Within ωB97M-V/SMD//B3LYP-D4 with no outer waters, [TaO(C2H4NO2)2(OH)(H2O)]⁰(aq) (distorted pentagonal bipyramidal, singlet, ligand bound by 2 amine N and 2 carboxyl O; ligand, in any protonation state: glycinate) is found to have an IAO charge on Ta of 1.84 e, a mean intrinsic atomic orbital charge per glycinate ligand of -0.37 e, a partial charge of the oxo oxygen in the intrinsic atomic orbital basis of -0.76 e, a hydroxo ligand charge q(OH) from IAO population analysis of -0.48 e, an IAO charge on the water ligand of 0.15 e and a most positive H atomic charge (IAO) of 0.440 e.